Computed values

crystal & system & method & remark & result \\
\hline
clean GaN (10-10) facet & reaction Si2H6(g) → SiH3* + SiH3* (dissociative adsorption; SiH3 goes to the Ga atom and SiH3 to the N atom) at two bonded surface atoms (bare Ga and bare N), 1.32 nm² cell & ωB97M-V//r2SCAN+rVV10 & not checked against measurements & energy change on going from the separated reactants to the product -3.00 eV \\
bond scission of adsorbed CH3C(CH)(CH2)NH2 that gives CH3C(C)(CH2)NH2* and H* on platinum (111) & - & rev-vdW-DF2 & not checked against measurements & reaction energy relative to isolated adsorbed species, without coadsorbate interactions 0.03 eV \\
reaction MoO2(acac)2* → MoO2(CH3C(O)CHC(CH2)O)(acac)* + H* on Mo(111) & acac: acetylacetonate & rev-vdW-DF2 & this method puts whole depositions too far uphill & reaction energy relative to isolated adsorbed species, without coadsorbate interactions -1.27 eV \\
vitreous La2Si2O7 & reaction Si-O + H2S → Si-SH + H-O of one molecule with one Si-O bond, lowest found in a search over such bonds & r2SCAN on r2SCAN+rVV10 geometries & the same calculation in r2SCAN+rVV10 missed its lab check on reaction energies; a learned potential made the glass; the search is unsure in glasses with a metal; the attacked bond doesn't fully break & energy change on reaction, starting from the free gas and the gas-free glass (negative when favoured) 1.03 eV \\
reaction H2O* + O* → 2 OH* on Al/Rh-terminated RhAl(110) precovered with 6.9 Al(CH3) per nm² & 1.01 nm² cell & optB88-vdW//rev-vdW-DF2 & not checked against measurements; an adsorbed state may be short-lived; the surface itself rearranges; the layer rearranges into a higher form than its reference, and a lower one may exist & reaction energy relative to isolated adsorbed species, without coadsorbate interactions -0.71 eV \\
loss of one H atom from adsorbed CH3CHCH2 to the surface, forming CH3CHCH* and H*, on Si-terminated Mo5Si3(110) & - & r2SCAN+rVV10//rev-vdW-DF2 & not checked against measurements & reaction energy relative to isolated adsorbed species, without coadsorbate interactions 0.14 eV \\
*CH3NH → *CH3 + *NH on the Al-terminated (10-11) facet of Ni2Al3 & - & optB88-vdW//rev-vdW-DF2 & not checked against measurements & reaction energy relative to isolated adsorbed species, without coadsorbate interactions -0.82 eV \\
CH3OH* → CH3O* + H* on Ir(111) precovered with 2.9 PF3/nm² & 1.03 nm² cell & r2SCAN+rVV10//rev-vdW-DF2 & not checked against measurements & reaction energy relative to isolated adsorbed species, without coadsorbate interactions 0.17 eV \\